[r²SCAN+rVV10+SOC] LaIr2B2N [I4/mmm, #139], uniaxially strained by +1.6% along [001]: density of states within about 0.2 eV of the Fermi energy = 0.194 states/eV per atom, strain energy E_s = 2.398 meV atom⁻¹, stress along the uniaxial loading direction (positive for tension) = 3.770 GPa
[DFT (r2SCAN)] Ba3CoO6 [C2/m, #12]: density of states within about 0.2 eV of the Fermi energy = 0.394 states/eV per atom, spin polarisation near the Fermi level = -99.82 %, highest spin moment of any atom = 1.826 μB
[WC] Ti6PtAu [Pm-3]: density of states within about 0.2 eV of the Fermi energy = 1.154 states/eV per atom
[DFT (r2SCAN)] Cu3Sn [P63/mmc, #194], shear strain of +2.25% between the [1-100] and [11-20] directions: density of states within about 0.2 eV of the Fermi energy = 0.275 states/eV per atom, strain energy E_s = 0.355 meV atom⁻¹, shear stress σ_s = 0.457 GPa
[DFT (r2SCAN)] Co2AgAl [P3m1, #156], uniaxially strained by +2% along [1-100]: density of states within about 0.2 eV of the Fermi energy = 0.448 states/eV per atom, mean Fermi velocity ⟨v_F⟩ = 4.171 10⁵ m/s, spin polarisation near the Fermi level = -38.04 %, highest spin moment of any atom = 2.089 μB, strain energy E_s = 2.389 meV atom⁻¹, stress along the uniaxial loading direction (positive for tension) = 3.079 GPa
[HSE12] Nb3CoAl3Ge2 [P-62m, #189]: density of states within about 0.2 eV of the Fermi energy = 0.204 states/eV per atom
[DFT (r2SCAN)] RhPt [R-3m]: density of states within about 0.2 eV of the Fermi energy = 1.578 states/eV per atom, mean Fermi velocity ⟨v_F⟩ = 4.005 10⁵ m/s
[revTPSS] Ca2PdPtN2 [Pmmm, #47]: density of states within about 0.2 eV of the Fermi energy = 0.396 states/eV per atom